GaAl3N4 in P-43m / PBE / lowest optical phonon frequency at Γ (imaginary shown as negative): 241.0 1/cm / one-third of the trace of the high-frequency dielectric tensor: 4.911
FeCoNi₂ in Cm, #8 / MACE-MPA-0 (machine-learned potential) / VRH shear modulus G: 89.33 GPa / E_VRH: 231.3 GPa / VRH Poisson's ratio: 0.295 / longitudinal wave velocity of the polycrystalline aggregate: 5.966 km/s / transverse elastic wave velocity in the polycrystal: 3.218 km/s / Debye temperature from elastic constants: 478.4 K
Sc2O3 in Ia-3, on the lattice of Lu2O3 / PBEsol (remark: doubtful) / mean nearest-neighbour distance: 2.160 Å
CaSnO2 in P4mm / SevenNet-l3i5+D3(BJ) (machine-learned potential) / mean atomic volume: 18 A^3/atom
GeSi3 in P-4m2, +3.6% biaxial strain in the (100) plane / PBE / energy difference ΔE with respect to the unstrained lattice: 30.61 meV atom⁻¹ / average in-plane stress (σ_xx + σ_yy)/2 (tensile > 0): 6.082 GPa
Zn₃InAlO₆ in R3m, #160, uniaxial strain ε = +2% along [0001] / r2SCAN / energy difference ΔE with respect to the unstrained lattice: 2.848 meV atom⁻¹ / uniaxial stress (tension positive): 4.121 GPa
MoS₂, sheet, -0.8% equibiaxial in-plane strain / r2SCAN / calculated bandgap: 1.9 eV
ordered RuGe₀.₇₅Sn₀.₂₅ in R3, #146, +0.8% (0001) biaxial strain / PBEsol / (0001) out-of-plane strain: -0.598 %
Sr₅V₃Ni₂O₁₅ in P-3m1, #164 / PBE+U / magnetic moment per atom: 0.1 μB/atom
Al₃PAs₂ in I-4m2, #119, -2.25% uniaxial deformation along [100], cell otherwise fixed / HSE06@PBE / calculated bandgap: 2.0 eV
cubic SnP, +4.5% uniaxial deformation along [001], cell otherwise fixed / PBE+D3(BJ) / calculated bandgap: 0.0 eV
K2Hg3Ge2S8 in C2 / PBEsol / hole eff. mass (directional harmonic avg.): 0.813 mₑ
Cs₂AuAlI₆ in P4/mmm, #123 / r2SCAN / mean atomic volume: 40 A^3/atom
L12 PtFe₃ / PBE (remark: doubtful) / average Fermi velocity: 3.090 10⁵ m/s
CeHf in R-3m, #166 / PBEsol / unit cell dimension a: 3.171 Å / c-axis length: 16.14 Å / calculated density: 11.29 g cm⁻³ / mean nearest-neighbour distance: 3.171 Å
Sr₂H₂ClBr in P4mm, #99 / HSE06@PBE / calculated bandgap: 5.1 eV
AsNbO₄ in Pmn2₁, #31, uniaxial strain ε = +1.2% along [001] / PBE+D3(BJ) / mean atomic volume: 15 A^3/atom
GaYN₂ in P3m1, #156 / PBE (remark: doubtful) / static ε_r: 15
wurtzite BP in P63mc, +1.5% uniaxial strain along [11-20] / GFN1-xTB (tight binding) / calculated bandgap: 2.5 eV; vs expt.: unstrained BP (zinc blende, F-43m): band gap = 2.02 eV (single crystal, 298 K, indirect, photo-emf at Au contact)
SnSiTe₂F₂ in Pmn2₁, #31 / LDA / m_e*: 0.39 mₑ
Ba₂SrNb₃O₉ in P-3m1, #164 / MACE-MPA-0 (machine-learned potential) / VRH shear modulus G: 72.03 GPa / E_VRH: 187.9 GPa / C11: 252.0 GPa / C12: 106.3 GPa / C13: 122.4 GPa / C33: 234.7 GPa
MnFe₆Pt in P4/mmm, #123, uniaxial strain ε = -0.5% along [110] / PET-OMat-S (machine-learned potential) / mean atomic volume: 12 A^3/atom
HgSbSe2 in R-3m, on the lattice of NaSbSe2 / r2SCAN / DOS within ~0.2 eV of E_F: 0.463 states/eV per atom / average Fermi velocity: 7.175 10⁵ m/s
NaCuHfN₂ in P-4m2, #115 / PET-MAD-S 1.6 (machine-learned potential) / formation energy from the elements: -0.7 eV/atom